## bare W(110) vs. amorphous Si3N4, NH2 and NH densities 4.3 and 4.3 nm⁻², initial uptake of tetrakis(tert-butoxo)hafnium after the inhibitor (dimethylamino)trimethylsilane (100 Pa; a full layer wherever it stays), p_precursor = 10 Pa
transition-state theory on r2SCAN+rVV10 (no better than guessing on published processes) results
remark: this method missed its lab check on sticking probabilities; first steps on ideal surfaces, not a film's selectivity; one patch of a glass that a learned potential made; the slab has a lower form; this approach missed its lab check on selectivity; uptake on W(110) may be too high
log10(R_W(110)/R_Si3N4) for uptake at 150 °C: -20.6
log10(R_W(110)/R_Si3N4) for uptake at 250 °C: -17.5
log10(R_W(110)/R_Si3N4) for uptake at 350 °C: -14.7